According to GGA-PBE, the neutral oxygen self-interstitial (O_i) in Cu2GaAlO4 (space group P2/m) (32-atom cell, from the pure elements) has a defect formation enthalpy ΔHf of 0.63 eV.
According to PET-OMat-S (machine-learned potential), a neutral W-on-Cr antisite in WCr2P3 (space group P-6m2) (24-atom cell, from the pure elements) has a defect formation enthalpy ΔHf of 0.49 eV.